Computed values

Crystal  Symmetry  Method  Phonon energy below which half of the resistivity at 77 K lies [meV]
Ba4Nb3O10  I4/mmm  DFT (r2SCAN)  13
CrB-type YSi  No. 63  DFT (r2SCAN)  18